Calculated properties

We ran r2SCAN on orthorhombic CsLi2Sb (Pmmn, #59) (temperature: 300, carriers: electrons, doping: 19) and found that its mobility of electrons at 300 K by AMSET along the second-best axis is 45 cm²/(V s), its share of polar phonons in the pure crystal's scattering of electrons at 300 K is 99 %, its rate at which polar phonons scatter electrons in the pure crystal at 300 K is 130.9 per ps, its mobility with 10¹⁹ electrons per cm³ at 300 K by AMSET is 104 cm²/(V s), its conductivity with 10¹⁹ electrons per cm³ at 300 K by AMSET is 166 S/cm and its peak power factor with electrons at 300 K by AMSET along the best axis is 5.5 μW/(cm K²). We ran r2SCAN on TiGeO4 (Cmmm) (temperature: 300, carriers: electrons, doping: 19) and found that its mobility of electrons at 300 K by AMSET along the second-best axis is 84 cm²/(V s), its share of polar phonons in the pure crystal's scattering of electrons at 300 K is 99 %, its rate at which polar phonons scatter electrons in the pure crystal at 300 K is 26.8 per ps, its mobility with 10¹⁹ electrons per cm³ at 300 K by AMSET is 107 cm²/(V s), its conductivity with 10¹⁹ electrons per cm³ at 300 K by AMSET is 172 S/cm and its peak power factor with electrons at 300 K by AMSET along the best axis is 9.2 μW/(cm K²).